Computed values

Crystal & System & Method & out-of-plane distance between the interfacial atomic planes of layers 1 and 2 from the bottom [angstrom] & out-of-plane distance between the interfacial atomic planes of layers 2 and 3 from the bottom [angstrom] & out-of-plane distance between the interfacial atomic planes of layers 3 and 4 from the bottom [angstrom] & out-of-plane distance between the interfacial atomic planes of layers 4 and 5 from the bottom [angstrom] \\
\hline
5-layer stack of BN in Ab Bc Ab Ca Ab stacking & sites lettered from the bottom, anions in capitals & r2SCAN+rVV10 & 3.277 & 3.263 & 3.262 & 3.275 \\